First-principles data

According to r2SCAN, S substituting for Mo at the (114)[1-10] symmetric tilt grain boundary in C11b MoSi2 (substituting for Mo 2.2 Å from the boundary plane, one solute atom per 0.81 nm²) (remark: not checked against measurements) has an impurity segregation energy with respect to a substitutional lattice site in bulk MoSi2 (negative if bound) of -1.96 eV.

According to RPBE, Si substituting for Mo at the coincidence interface of tetragonal MoSi2(110) with β-Si3N4(0001) (one antisite atom per 0.53 nm², matched at 3:1 surface cells, rotated by 29.9°, Si3N4 strained by 3.1% and 2.8%) (remark: not checked against measurements; an idealized interface, with no sites tried inside the Si3N4; the two sides sheared, so it depends on the coverage) has an impurity segregation energy at the most favourable site with respect to a substitutional lattice site in bulk MoSi2 (negative = exothermic) of -4.22 eV.